DFT results

Task: estimate the DFT (r2SCAN) result for a Cr_C center in 4H-carborundum (lattice site of multiplicity 2 and Wyckoff letter a, bonded to 4 Si, bond lengths averaging 1.89 Å).
Answer: μ_Cr in the PAW sphere at defect charge state q = 0 1.45 Bohr magnetons and μ_Cr in the PAW sphere at defect charge state q = -1 0.78 Bohr magnetons

Task: estimate the DFT (r2SCAN) result for a Crᵢ center in corundum-type gallium sesquioxide (remark: a lower state may be missing).
Answer: μ_Cr in the PAW sphere at defect charge state q = +4 1.86 Bohr magnetons, μ_Cr in the PAW sphere at defect charge state q = +3 2.57 Bohr magnetons and μ_Cr in the PAW sphere at defect charge state q = +2 1.84 Bohr magnetons